Computed values

Crystal & Space group & System & Functional & Remark & Result \\
\hline
rutile tin dioxide & P4_2/mnm, tetragonal & V_Sn-mediated Ge_Sn diffusion, path: the lowest for long-range travel, charge -4 & r²SCAN & depends on the cell's size; a rival form or path lies close; not checked against measurements & lowest principal value of the saddle's elastic dipole less the ground state's orientation average (positive if it expands the crystal) 3.3 eV; middle principal value of the saddle's elastic dipole less the ground state's orientation average (positive if it expands the crystal) 14.9 eV; highest principal value of the saddle's elastic dipole less the ground state's orientation average (positive if it expands the crystal) 20.9 eV \\
clean Cu(111) & - & S atom (bonded to C and S, and to Cu of the surface; one of 2 alike) of intact adsorbed Me2S2, surface coverage 1.14 nm⁻² & RPBE ΔSCF on r2SCAN+rVV10 geometries & its lab check passed, but had no case like this; at best metastable, as a reacted form is lower & core-level S 2p3/2 binding energy (from the Fermi level, calibrated to one measured line) 163.47 eV \\